DFT results

According to PBEsol, cubic Mn₂RuSn in F-43m (biaxially strained by -1.5% in the (111) plane) (remark: doubtful) has a net magnetic moment μ of 0.50 μ_B/atom. According to PBEsol+SOC, CrRh2Sn in I4/mmm has a net magnetic moment μ of 0.00 μ_B/atom. According to HSE06+D3(BJ), orthorhombic CuGeO3 in Pmma (+1% biaxial strain in the (001) plane) (remark: not the ground state) has a net magnetic moment μ of 0.20 μ_B/atom. At the PBEsol level, CaFe₂Si₂ in I4/mmm shows a net magnetic moment μ of 0.27 μ_B/atom.